Calculated properties

Q: What does PBE+U give for triclinic Mn$_3$Fe$_2$O$_6$ (P1, no. 1)?
A: The ΔE$_f$ is -1.7 eV per atom.

Task: estimate the DFT-LDA result for orthorhombic Re$_2$PtGa (Pmmm, no. 47) (remark: doubtful: it includes the strain energy of another functional's geometry).
Answer: ΔE$_f$ 0.1 eV per atom